Calculated properties

| compound | symmetry | system | method | remark | result |
|---|---|---|---|---|---|
| HfGeS (100) surface | P4/nmm | film thickness 3.6 Å | HSE06 | doubtful: it includes the strain energy of another functional's geometry | surface formation energy 0.87 J/m^2 |
| MgYPdAg (110) surface | F-43m | film thickness 16.8 Å | r2SCAN | - | surface formation energy 1.01 J/m^2 |
| Mg3PdAl3SnGe | P-6 | - | MACE-MPA-0 (machine-learned potential) | - | vt (polycrystal) 2.439 km/s; elastic Debye temperature θD 304.2 K |
| ordered In0.75Ga0.25Se0.875S0.125 | P3m1 | In_i× center, supercell of 48 atoms | mBEEF | - | calculated largest Eg near the Fermi energy 0.738 eV; calculated gap between the highest occupied and lowest unoccupied levels 0.000 eV |
| PtNi3Si5 | P3m1 | V_Ni× center (next to 4 Si), supercell of 36 atoms | HSE06 | - | DOS near EF (about ±0.4 eV) 0.219 states/eV per atom |
| Sc2BiSbTe6 | - | sheet | r2SCAN | doubtful | electron affinity 4.77 eV |
| ordered Ga0.875Al0.125Se0.625S0.375 | P3m1 | Ge_Ga center (site 4 of 7), 1/21 substitution | SevenNet-l3i5 (machine-learned potential) | doubtful: it includes the strain energy of another functional's geometry | substitution energy E_sub 0.85 eV |
| ScPdNi4 | F-43m | V_Sc× center, 24-atom supercell, referenced to the pure elements | HSE06 | doubtful: it includes the strain energy of another functional's geometry | defect formation energy 5.53 eV |
| Y3Co2 (0001) surface | P-3m1 | film thickness 11.6 Å | PBEsol | - | surface formation energy 0.81 J/m^2 |
| RbNa5As2 | Immm | (010) surface, 4.5 Å film | sX-LDA | - | calculated smallest direct gap 0.597 eV |
| RhAgAuZn3 | I4/mmm | - | BEEF-vdW | - | calculated energy gap 0.00 eV |
| SrPdIn2Ga2 | Cmc21 | - | PBEsol | - | DOS near EF (about ±0.4 eV) 0.381 states/eV per atom; GH 26.83 GPa; Young's modulus (Voigt–Reuss–Hill average) 69.96 GPa; largest normal-mode wavenumber at the simulation cell's Brillouin-zone center 198.8 cm⁻¹; ΔE_mix vs. Cmcm SrPdIn4 and Cmcm SrPdGa4 36.79 meV per atom; VRH Poisson's ratio 0.304 |
| Mo2CrMn3 | R-3m | vanadium dopant on a molybdenum site, 1/8 substitution | r2SCAN+rVV10 | doubtful | DOS near EF (about ±0.4 eV) 0.900 states/eV per atom; spin polarization P close to the Fermi level -2.09 %; net magnetic moment of the simulation cell (spin only) 20.7 μB; maximum site-projected spin moment 2.371 μB |
| ordered W0.5Mo0.5Te2 | - | Ta_W center in a sheet, 1/6 substitution | HSE06 | doubtful: it includes the strain energy of another functional's geometry | substitution energy E_sub -0.81 eV |
| W5Ag2 (100) surface | C2/m | film thickness 9.2 Å | HSE06 | doubtful: it includes the strain energy of another functional's geometry | surface formation energy 1.45 J/m^2 |
| ScHfN | P3m1 | - | r2SCAN | - | DOS near EF (about ±0.2 eV) 0.671 states/eV per atom; mean Fermi velocity ⟨vF⟩ 2.940 10⁵ m/s |
| AgGaSeS | Pc | - | r2SCAN | - | formation energy from the elements -0.59 eV atom⁻¹ |
| KB3S5 | P1 | Al_B center (site 2 of 3), 1/12 substitution | PBEsol | - | substitution energy E_sub -0.78 eV |
| Ba2In (100) surface | Pnma | film thickness 15.7 Å | r2SCAN | - | calculated energy gap 0.00 eV |
| CsSnTe2S | P-1 | - | PBEsol | - | lattice parameter along the a axis 7.244 angstrom; lattice parameter b 7.861 angstrom; lattice parameter c 8.031 angstrom |
| Co3Pd | - | thin (0001)-oriented layer, thickness ~8 Å, Cu replacing the outermost Pd atoms | PBEsol | - | magnetic moment per atom 1.38 μB/atom |
| Ga4AlN2P3 | - | (11-20) film, about 7 Å thick (on the ordered crystal's own axes), with Sb for the outermost P | optB88-vdW | - | electron affinity 4.01 eV |
| NiRu8 | I4/mmm | - | WC | - | DOS near EF (about ±0.4 eV) 1.063 states/eV per atom |
| ScAg2InO4 | P-3m1 | - | HSE06 | - | formation energy from the elements -1.74 eV atom⁻¹ |
| barium hexafluoroplumbate (BaPbF6) | R-3 | - | PBEsol | - | GH 21.63 GPa; Young's modulus (Voigt–Reuss–Hill average) 54.45 GPa; elastic constant C11 69.61 GPa; elastic constant C12 20.93 GPa; elastic constant C13 13.80 GPa |
| ordered CsRb2Au3Sb1.5As0.5 | Pm | - | r2SCAN0 | - | strong optical absorption onset E_onset at 10 μm⁻¹ 2.870 eV; reflectivity at 589 nm 26.61 %; n(589 nm) 3.131; absorption index k at 589 nm 0.000; n(193 nm) 1.272; absorption index k at 193 nm 1.647 |
| Mn2CoPtNi8 | P2/m | V_Ni× center (site 4 of 5), supercell of 24 atoms | r2SCAN | - | DOS near EF (about ±0.4 eV) 0.812 states/eV per atom; spin polarization P close to the Fermi level -53.85 %; net magnetic moment of the simulation cell (spin only) 30.09 μB; maximum site-projected spin moment 3.730 μB |
| ZrTa2NbN4 (11-20) surface | P-6m2 | film thickness 4.5 Å | PBEsol | - | surface formation energy 2.74 J/m^2 |
| Ba2Ag2CoO2Se2 | I4/mmm | (100) surface, 4.0 Å film | r2SCAN | - | electron affinity 2.23 eV |
| SrInN (100) surface | P4/nmm | film thickness 5.8 Å | PET-MAD-S 1.6 (machine-learned potential) | - | surface formation energy 0.99 J/m^2 |
| BaCa2Sn | Cmcm | - | r2SCAN+SOC | - | DOS near EF (about ±0.2 eV) 0.356 states/eV per atom |
| RuNi3Cu2 | P3m1 | - | PBEsol | - | DOS near EF (about ±0.2 eV) 1.232 states/eV per atom; spin polarization P close to the Fermi level -37.15 %; GH 90.30 GPa; Young's modulus (Voigt–Reuss–Hill average) 238.2 GPa; elastic constant C11 374.2 GPa; elastic constant C12 171.2 GPa |